{"compound": "H-terminated Si(001)-(2×1) except at the reaction site", "system": "reaction PH2C(CH3)3(g) → PHC(CH3)3* + H* (dissociative adsorption) at the two atoms of one dimer (bare Si and bare Si), cell cross-section 2.36 nm² parallel to the surface", "method": "transition-state theory on HSE06-D3(BJ)//r2SCAN+rVV10", "remark": "r2SCAN+rVV10 missed its lab check on barriers", "log10 k_ads→TS (k in s⁻¹) at 400 °C": 8.5, "log10 k_ads→TS (k in s⁻¹) at 600 °C": 9.6, "log10 k_ads→TS (k in s⁻¹) at 800 °C": 10.2, "log10 k_ads→TS (k in s⁻¹) at 1000 °C": 10.7}
{"compound": "α-phase Al2O3(0001) surface after hydroxylation, with an areal density of bridging OH of 15.3 nm⁻²", "system": "reaction O-H* + Hf(NEtMe)4 → O-Hf(NEtMe)3* + HNEtMe (first ligand exchange), cell cross-section 1.37 nm² parallel to the surface", "method": "transition-state theory on HSE06-D3(BJ)//r2SCAN+rVV10", "remark": "r2SCAN+rVV10 missed its lab check on barriers", "log10 k_ads→TS (k in s⁻¹) at 100 °C": 6.9, "log10 k_ads→TS (k in s⁻¹) at 200 °C": 8.1, "log10 k_ads→TS (k in s⁻¹) at 300 °C": 8.9, "log10 k_ads→TS (k in s⁻¹) at 400 °C": 9.5}
{"compound": "clean germanium-terminated silicon (001) surface, 2×1", "system": "reaction S (adatom) + Ge (top layer) → S (top layer) + Ge (adatom) (an adatom's exchange into the top layer), cell cross-section 2.36 nm² parallel to the surface", "method": "transition-state theory on r2SCAN+rVV10", "remark": "not checked against measurements; a spin crossing wasn't calculated; its electronic state is in doubt", "log10 of the rate coefficient for crossing the barrier, in s⁻¹, at 400 °C": 5.3, "log10 of the rate coefficient for crossing the barrier, in s⁻¹, at 600 °C": 7.1, "log10 of the rate coefficient for crossing the barrier, in s⁻¹, at 800 °C": 8.2, "log10 of the rate coefficient for crossing the barrier, in s⁻¹, at 1000 °C": 9.0}
{"compound": "otherwise clean Si(001)-2×1, with its top two layers of Ge", "system": "reaction H* + H* → H2(g) (recombinative desorption) at neighbouring atoms of two dimers in one row (Ge-H and Ge-H), cell cross-section 2.36 nm² parallel to the surface", "method": "transition-state theory on RPBE//r2SCAN+rVV10", "remark": "r2SCAN+rVV10 missed its lab check on barriers; the reference surface relaxed to a lower form", "log10 of the rate coefficient for crossing the barrier, in s⁻¹, at 400 °C": 4.8, "log10 of the rate coefficient for crossing the barrier, in s⁻¹, at 600 °C": 6.8, "log10 of the rate coefficient for crossing the barrier, in s⁻¹, at 800 °C": 8.0, "log10 of the rate coefficient for crossing the barrier, in s⁻¹, at 1000 °C": 8.9}
{"compound": "otherwise adsorbate-free AlN(10-10) surface", "system": "reaction NH2* → NH* + H* (decomposition of an adsorbed fragment; the group's H moves to a surface N atom that is three or more bonds from its site, and its N atom bonds to a surface Al atom that is two bonds from its site) at two bonded surface atoms (Al-NH2 and N-H), cell cross-section 1.23 nm² parallel to the surface", "method": "transition-state theory on rev-vdW-DF2//r2SCAN+rVV10", "remark": "r2SCAN+rVV10 missed its lab check on barriers", "log10 k (s⁻¹) for barrier crossing starting from an intermediate, 1100 °C": 8.3, "log10 k (s⁻¹) for barrier crossing starting from an intermediate, 1350 °C": 9.0, "log10 k (s⁻¹) for barrier crossing starting from an intermediate, 1600 °C": 9.6}
{"compound": "(-111) HfF4 surface", "system": "ligand transfer F* + Hhfac → hfac* + HF, which hands hfac to a top Hf atom (originally bonded to 6 F), simulation cell with a 1.78 nm² cross-section parallel to the surface", "method": "transition-state theory on rev-vdW-DF2//r2SCAN+rVV10", "remark": "r2SCAN+rVV10 missed its lab check on barriers", "log10 k_ads→TS (s⁻¹) at 150 °C, adsorbed state as reactant": 5.6, "log10 k_ads→TS (s⁻¹) at 250 °C, adsorbed state as reactant": 6.9, "log10 k_ads→TS (s⁻¹) at 350 °C, adsorbed state as reactant": 7.8}
{"compound": "hydroxylated (101) surface of α-cristobalite SiO2, 4.9 OH nm⁻², all single silanols", "system": "reaction O-SiH3* + H2O2 → O-SiH2(OH)* + H2O (oxidant's insertion; following O-H* + SiH3(NiPr2) → O-SiH3* + HNiPr2; the grafted Si is bonded to one O of the surface), cell cross-section 1.63 nm² parallel to the surface", "method": "transition-state theory on ωB97M-V//r2SCAN+rVV10", "remark": "not checked against measurements", "log10 k (s⁻¹) for barrier crossing starting from an intermediate, 300 °C": -1.6, "log10 k (s⁻¹) for barrier crossing starting from an intermediate, 400 °C": 0.3}
{"compound": "clean Si(001)-2×1, with one P atom in the nearest like top site that isn't bonded to the site", "system": "reaction SiH3CH3(g) → SiH2CH3* + H* (dissociative adsorption) at the two atoms of one dimer (bare Si and bare Si), 2.36 nm² cell", "method": "transition-state theory on HSE06-D3(BJ)//r2SCAN+rVV10", "remark": "r2SCAN+rVV10 missed its lab check on barriers", "log10 k_ads→TS (k in s⁻¹) at 800 °C": 10.5, "log10 k_ads→TS (k in s⁻¹) at 1000 °C": 10.8}